First-principles data

Crystal  Space group  Functional  Minimum titanium–sulfur bond distance d_min [angstrom]  Minimum molybdenum–sulfur bond distance d_min [angstrom]
titanium molybdenum sulfide (Ti2MoS4)  C2/m  DFT-r2SCAN  2.40  2.45